{"compound": "rhombohedral BaCu₆Al₁₂", "space_group": "R3̄m, No. 166", "method": "r²SCAN", "Cu–Al nearest-neighbor distance [Å]": 2.42, "Ba–Al nearest-neighbor distance [Å]": 3.51}
{"compound": "hexagonal Cu₆AgGa", "space_group": "P6̄m2, No. 187", "method": "r²SCAN", "real permittivity ε′ at 633 nm": -18, "optical dielectric constant (imaginary part, 633 nm)": 9.5}